Relaxed structures from a DFT study of the reaction Si2H6* → SiH3SiH2* + H* on Si-terminated NbSi2(10-12) precovered with 16.3 F per nm²

They can include metastable forms and reference structures, such as a clean host or a free molecule. Learned potentials proposed many of the starting structures, and made any amorphous part.

A slab (F25Nb27Si60), relaxed in rev-vdW-DF2 with the first 45 atoms held:
112
Lattice="14.3393 0 0 -4.658 10.7008 0 0 0 25" pbc="T T F"
Si 10.837 1.617 6
Si 6.56 2.243 6.037
Si -0.275 5.184 6
Si 9.787 5.81 6.037
Si 2.952 8.751 6
Si -1.325 9.377 6.037
Si 13.782 0.504 6.487
Si 2.67 4.071 6.487
Si 5.897 7.638 6.487
Nb 8.364 0.541 6.881
Si 4.105 1.081 6.863
Nb 11.592 4.108 6.881
Si 7.332 4.648 6.863
Nb 0.479 7.674 6.881
Si 10.559 8.215 6.863
Nb 0.284 2.986 7.313
Nb 3.511 6.553 7.313
Nb 6.738 10.12 7.313
Nb 1.702 0.082 7.744
Nb 4.929 3.648 7.744
Nb 8.156 7.215 7.744
Si 9.119 3.031 7.763
Si -1.993 6.598 7.763
Si 1.234 10.165 7.763
Si 12.238 1.901 8.138
Si 1.126 5.468 8.138
Si 4.353 9.035 8.138
Si 6.803 2.023 8.588
Si 2.526 2.649 8.626
Si 10.03 5.59 8.588
Si 5.753 6.216 8.626
Si -1.082 9.157 8.588
Si 8.981 9.783 8.626
Si 9.748 0.911 9.076
Si -1.364 4.478 9.076
Si 1.863 8.045 9.076
Nb 4.331 0.947 9.47
Si 0.071 1.487 9.451
Nb 7.558 4.514 9.47
Si 3.298 5.054 9.451
Nb 10.785 8.081 9.47
Si 6.525 8.621 9.451
Nb 10.589 3.393 9.901
Nb -0.523 6.96 9.901
Nb 2.704 10.526 9.901
Nb 11.993 0.483 10.31
Si 5.065 3.401 10.328
Nb 0.86 4.045 10.34
Si -2.783 10.531 10.325
Si 8.302 7.054 10.385
Nb 4.108 7.633 10.393
Si 8.191 2.324 10.803
Si 11.496 5.847 10.759
Si 0.252 9.429 10.751
Si 12.826 2.927 11.129
Si 6.065 6.026 11.093
Si 4.959 10.23 11.141
Si 2.727 2.49 11.212
Si 1.738 6.595 11.242
Si 9.213 9.585 11.205
Si 9.205 5.059 11.47
Si 5.712 1.355 11.666
Si -2.125 8.423 11.668
Nb 0.409 1.303 12.021
Nb 3.733 4.921 12.043
Nb 6.723 8.505 12.02
Si 2.32 9.036 12.014
Si -0.781 5.661 12.093
Si 10.377 1.992 12.254
Nb 3.35 0.22 12.429
Nb 9.875 7.422 12.423
Nb 6.323 3.81 12.559
Nb 7.965 0.785 12.844
Si 11.894 0.2 12.87
F 8.283 4.74 12.904
Nb 0.098 7.916 12.951
Si -0.24 3.587 13.133
Si 4.335 8.341 13.059
Si 4.065 2.503 13.215
Nb 11.548 4.305 13.243
Si 1.537 5.22 13.339
F 13.305 0.648 13.676
F 5.143 5.197 13.656
F 10.828 6.198 13.825
F 10.365 8.911 14.129
Si 5.255 10.394 14.084
F 3.789 7.489 14.322
F 1.279 6.493 14.428
F 8.687 6.856 14.392
F 6.476 0.479 14.524
Si 7.367 7.85 14.502
Si -2.83 10.115 14.458
Si 0.199 10.637 14.538
Si 8.414 2.566 14.736
F 7.03 3.552 14.733
F -1.197 7.183 14.657
F 9.601 3.74 14.76
F 0.65 9.044 14.855
F 0.975 0.55 15.196
Si -1.73 5.717 15.321
Si 12.159 2.861 15.401
F 6.411 6.979 15.437
F 7.933 9.017 15.448
F 11.417 1.419 15.515
F 5.378 9.879 15.6
F -0.645 2.536 15.739
F -2.118 9.376 15.694
F 4.513 0.508 15.987
F -0.436 5.325 16.176
F 8.414 2.1 16.259
F 11.537 6.287 16.345
F 11.61 3.56 16.741
